GGA-PBEsol run on 4H-SiC, copper replacing silicon (Cu_Si), 4H host, spin-1/2 defect on the hexagonal silicon lattice site, net charge -2 (remark: rough, as its electronic state depends on the k-points) finished: copper–carbon distance for the 3 closest carbon neighbors = 2.01 Å, distance between Cu and its 4th closest C neighbour = 2.01 Å